First-principles data

Cd-substituted 3C-SiC (F-43m) at a doping level of 1.5×10²¹ atoms/cm³ (3.12% of C lattice positions), periodic charge-neutral doping, pristine r2SCAN lattice constants, SOC not included; LAK on r2SCAN geometries (remark: not checked against measurements; its carriers are neither clearly free nor bound); mean energy of the minority-spin Cd p level in the conduction band (above the valence band edge): 2.86 eV; bottom of the minority-spin Cd p level in the conduction band (above the valence band edge): 2.70 eV; top of the minority-spin Cd p level in the conduction band (above the valence band edge): 3.10 eV; filling of the minority-spin Cd p level in the conduction band: 0.0 %; share on Cd of the minority-spin Cd p level in the conduction band: 28 %